Simulation summary

1. C$_3$Ge$_4$Si$_3$ (Cm), neutral Ge monovacancy (V$_{Ge}$) (next to 1 C), 30 atoms per supercell: optB86b-vdW (remark: doubtful) net spin magnetic moment per cell 0.488 Bohr magnetons, largest atomic spin magnetic moment 0.134 Bohr magnetons